Computed values

| Compound | Symmetry | Method | Electronic density of states near the Fermi level (within about 0.2 eV) [states/eV per atom] |
|---|---|---|---|
| MoTi$_3$C$_2$N$_2$ | P4mm, No. 99 | HSE06 | 0.344 |
| ZnRhTi | P4mm, No. 99 | LDA | 0.595 |